Computed values

Within DFT-PBEsol, Li2Nb2FeRuPb2 in #115 (2:2 superlattice) is found to have a cell volume per atom of 15.4 Å³ per atom.

TiGaRuIr in #166 (2:2 superlattice) was studied in DFT-r2SCAN, where its electron effective mass m* equals 0.47 m0.

Within DFT-r2SCAN, HfCoB3 in #63 is found to have a density of 9.869 g/cm3, a mean NN distance of 1.961 Å, a lattice constant a of 3.300 Å, a lattice parameter b of 17.77 Å, a unit-cell parameter c of 3.098 Å and an avg. distance from Hf to its 12 NNs of 2.460 Å.

MnFe2Si in #123 was studied in PBEsol+DMFT, where its maximum dynamically screened moment of a d shell in the paramagnetic state equals 2.080 μ_B and its maximum instantaneous local moment of a d shell equals 2.680 μ_B.